r2SCAN predicts that Al2 La1 Si2 in P-3m1 (+1% biaxial strain in the (0001) plane) has a lowest ω_opt(Γ) (< 0 if imaginary) of 133.1 cm^-1.
LDA predicts that Se2 Si1 in Ibam (at 4 GPa) has a lowest ω_opt(Γ) (< 0 if imaginary) of 80.96 cm^-1.
PBEsol predicts that O1 Sb2 Sr4 in I4mm (+2% uniaxial strain along [001]) has a lowest ω_opt(Γ) (< 0 if imaginary) of 65.53 cm^-1.
PET-MAD-S 1.6 (machine-learned potential) predicts that As1 Se3 Tl3 in R3m (at 0.5 GPa) has a lowest ω_opt(Γ) (< 0 if imaginary) of 23.40 cm^-1.
PBEsol gives Mg1 Se5 Sn4 in R-3m (+1% biaxial strain in the (0001) plane) a lowest ω_opt(Γ) (< 0 if imaginary) of 40.27 cm^-1.
r2SCAN gives In1 Mn2 P2 in Cmmm (on the lattice of Mn2InB2) a lowest ω_opt(Γ) (< 0 if imaginary) of -168.7 cm^-1.
PET-OMat-S (machine-learned potential) predicts that Ce1 Mg1 Sn1 in I4/mmm (+3% biaxial strain in the (100) plane, other dimensions held) has a lowest ω_opt(Γ) (< 0 if imaginary) of 55.10 cm^-1.
SevenNet-l3i5 (machine-learned potential) predicts that Al2 La1 Pt2 Zn1 in P-3m1 (on the lattice of MgLaPt2Al2) has a lowest ω_opt(Γ) (< 0 if imaginary) of 53.62 cm^-1.
HSE06 predicts that Pb3 S5 Se1 Sn3 in Cm (+0.75% biaxial strain in the (100) plane) has a lowest ω_opt(Γ) (< 0 if imaginary) of 39.45 cm^-1.
MACE-MPA-0 (machine-learned potential) gives Au1 Fe4 Zr1 in F-43m (-1.5% biaxial strain in the (001) plane) a lowest ω_opt(Γ) (< 0 if imaginary) of 96.84 cm^-1.
LDA predicts that Bi1 Cl6 Li1 in P312 has a lowest ω_opt(Γ) (< 0 if imaginary) of 44.37 cm^-1.
r2SCAN gives chalcopyrite ZnGeSb2 (-1.5% biaxial strain in the (001) plane) a lowest ω_opt(Γ) (< 0 if imaginary) of 53.53 cm^-1.
PBEsol predicts that In4 N2 P1 Sb1 in P-4m2 has a lowest ω_opt(Γ) (< 0 if imaginary) of 31.25 cm^-1.
optB88-vdW predicts that Ag1 Rh1 S2 in R-3m has a lowest ω_opt(Γ) (< 0 if imaginary) of 50.54 cm^-1.
r2SCAN gives NiCuIn4 in P4/mmm (at 6 GPa) a lowest ω_opt(Γ) (< 0 if imaginary) of 84.43 cm^-1.
MACE-MPA-0 (machine-learned potential) gives Pt5 Zn1 in Cmmm a lowest ω_opt(Γ) (< 0 if imaginary) of 80.80 cm^-1.